A neutral Lu vacancy in LaLuAl2O6 [Imm2] (40-atom cell, from the pure elements) was studied in SevenNet-0 (machine-learned potential), where its E_f equals 11.3 eV.
Within SOGGA, a v_O (q = 0) center in orthorhombic Lu5OSn3 [#69] (36-atom cell, from the pure elements) (remark: doubtful: it includes the strain energy of another functional's geometry) is found to have an E_f of 6.2 eV.